DFT results

r2SCAN+rVV10 predicts that antipolar o-ZrO2 (Pbca) with 6.25% Ho cation substitution compensated by 1.56% vacancies on the O sublattice (zero stress, one Zr30Ho2O63 special quasirandom structure (SQS)) has an average QTAIM atomic charge of Ho of 2.19 e, an average QTAIM atomic charge of Zr of 2.69 e and an average QTAIM atomic charge of O of -1.35 e.